Calculated properties

formula & symmetry & functional & remark & mixing energy relative to In and Sn in the I4/mmm structure [meV atom⁻¹] \\
\hline
In₃Sn & I4/mmm & RPBE & doubtful: it includes the strain energy of another functional's geometry & 3.238 \\
InSn & P4/mmm & PET-OMat-S (machine-learned potential) & doubtful: the cell and its end members may not have kept one structure & -12.90 \\